Computed values

compound, space group, method, result
Ni2MgSr2, "Immm, no. 71", r2SCAN meta-GGA, smallest nickel–nickel separation d_min 2.38 angstrom; first-neighbor distance r(Mg–Ni) 2.77 angstrom; first-neighbor distance r(Sr–Ni) 3.11 angstrom
C11H5AuCl2F5N, "P-1, no. 2", HSE06 hybrid DFT, "theoretical smallest direct band-gap energy E_g,dir 3.47 eV; theoretical fundamental gap including spin–orbit effects 3.47 eV; theoretical spin-orbit-corrected direct band-gap energy 3.47 eV"
Pb2Cs3Cl7, "I4/mmm, no. 139", r2SCAN+rVV10, occupied Cl 3p band centre relative to the VBM -2.61 eV
Hf2Pd3CuAl2, P3m1, r2SCAN meta-GGA, "optical dielectric constant (real part, 633 nm) 6.5; imaginary relative permittivity (2nk) at 633 nm 10"
Au6MgY5, "Immm, no. 71", r2SCAN meta-GGA, volume 22.3 Å³/atom
AcOI (actinium oxide iodide), "P4/nmm, no. 129", r2SCAN+rVV10, mean Bader basin volume V_Bader of Ac 23.4 Å3; mean Bader basin volume V_Bader of O 14.4 Å3; mean Bader basin volume V_Bader of I 45.7 Å3
Rh2MgBa, "R-3m, no. 166", r2SCAN meta-GGA, formation energy from the elements -0.27 eV atom⁻¹
Zr5Ru6In, Immm, r2SCAN meta-GGA, PDOS(E_F) of zirconium 4d orbitals per eV per atom of Zr 0.12; PDOS(E_F) of ruthenium 4d orbitals per eV per atom of Ru 0.15; PDOS(E_F) of indium 5s orbitals per eV per atom of In 0.034; PDOS(E_F) of indium 5p orbitals per eV per atom of In 0.20
NiAsSe, "P21/c, no. 14", r2SCAN meta-GGA, DOS at E_F 0.53 per eV per atom
V2Mg2CuO8, "P21/c, no. 14", r2SCAN meta-GGA, elastic stiffness constant C46 4.4 GPa
IrNiKF6, "Imma, no. 74", r2SCAN+U, volume 14.9 Å³/atom
VTaTiO6, "P42nm, no. 102", r2SCAN+U, magnitude of the V spin magnetic moment with spin-orbit coupling 1.52 μ_B